Calculations on Ag2BaS4Sn in I222 (-0.5% (001) biaxial strain) with r2SCAN yield a distance from sulfur to the furthest atom in its first coordination sphere of 2.457 Å.